Simulation summary

compound  symmetry  theory  remark  formation energy from the elements [eV atom⁻¹]
monoclinic Hf2Se6Ti  C2/m, no. 12  r2SCAN+rVV10  doubtful: it includes the strain energy of another functional's geometry  -1.46
NaCrHfO4  Pmc21  PBE+U  -  -2.98
rhombohedral Nb2Ru3Sn2  R3m, no. 160  DFT (PBEsol)  -  -0.32
hexagonal EuMg5  P6/mmm, no. 191  HSE06 hybrid DFT  -  -0.06
cubic Ge3P4  P-43m, no. 215  DFT (PBEsol)  -  0.02
tetragonal Fe3Hf4Ir  P4/mmm, no. 123  DFT-LDA  -  -0.57
monoclinic Al2GeIn2MgS8  Cm, no. 8  DFT (PBEsol)  -  -0.79
tetragonal Ag3Ga2S6Tl  I-4, no. 82  DFT (PBEsol)  -  -0.40
orthorhombic B2NbW  Amm2, no. 38  PET-OMat-S (machine-learned potential)  -  -0.57
rhombohedral Al4Co2Ni  R-3m, no. 166  WC  doubtful: it includes the strain energy of another functional's geometry  -0.53
cubic BiNaO6SrTi  F-43m, no. 216  HSE06 hybrid DFT  -  -2.14
C4Te6  P21/c  DFT (PBEsol)  doubtful: it includes the strain energy of another functional's geometry  0.94
orthorhombic ordered AlP0.25As0.75  Amm2, no. 38  r2SCAN meta-GGA  -  -0.66
Cu5Si  P-62m  SCAN  doubtful: it includes the strain energy of another functional's geometry  -0.06
orthorhombic ordered Mg0.2Zn0.4Hg0.4Te  Imm2, no. 44  PET-OMat-S (machine-learned potential)  -  -0.42
tetragonal Cu2LiSbSe4  I-42m, no. 121  SCAN+rVV10  -  -0.41